Simulation summary

crystal, symmetry, functional, E_f [eV per atom]
ordered CdS0.75Te0.25, "C2/m, monoclinic", PET-OMat-S (machine-learned potential), -0.43